Calculated properties

formula, space group, system, functional, refractive index at 589 nm with excitons
YScO3, Imma, at 5 GPa, HSE06+BSE, 2.158